According to SevenNet-0 (machine-learned potential), Ti2Cu2WRu3 (P4mm) (on the lattice of Ta2Ti2WRu3) has a shear modulus (Hill average) of 27.61 GPa, a Young's modulus (Hill average) of 77.23 GPa, an elastic constant C11 of 152.9 GPa, an elastic constant C12 of 108.0 GPa, an elastic constant C13 of 117.0 GPa and an elastic constant C33 of 152.5 GPa.